{"compound": "monoclinic BiSb₃Te₆", "space_group": "Cm", "system": "Te-site As (site 4 of 6), 1 out of 18", "method": "PBE+D3(BJ)", "ΔE_sub [eV]": 0.60}
{"compound": "cubic CsCaCl₃", "system": "Ca-site Na, 1 out of 7", "method": "PET-MAD-S 1.6+D3(BJ) (machine-learned potential)", "ΔE_sub [eV]": 3.60}
{"compound": "LiZnP", "space_group": "F-43m", "system": "Pb substituting for Li, 1 in 16", "method": "r2SCAN", "remark": "doubtful: it includes the strain energy of another functional's geometry", "ΔE_sub [eV]": 5.37}
{"compound": "trigonal LiMg₂", "space_group": "P-3m1", "system": "Mg-site Ag (next to 12 Mg), 1 out of 16", "method": "PBE", "remark": "doubtful", "ΔE_sub [eV]": -0.31}
{"compound": "Hf3TaNb2N6", "space_group": "P3m1", "system": "Ti substituting for Hf (site 1 of 3), 1 in 12", "method": "LDA", "ΔE_sub [eV]": -0.02}
{"compound": "orthorhombic P", "space_group": "Cmce", "system": "substitutional As, 1 out of 24", "method": "SevenNet-0 (machine-learned potential)", "remark": "doubtful: it includes the strain energy of another functional's geometry", "ΔE_sub [eV]": 0.07}
{"compound": "rhombohedral Al₄C₃", "space_group": "R-3m", "system": "C-site As (5-fold site), biaxial ε_∥ = +1.5% on (0001), doping level 1/12", "method": "r²SCAN+rVV10", "ΔE_sub [eV]": 3.04}
{"compound": "Fe2CoNi2", "space_group": "I4/mmm", "system": "Al substituting for Ni, 1 in 10", "method": "PBEsol", "ΔE_sub [eV]": -1.28}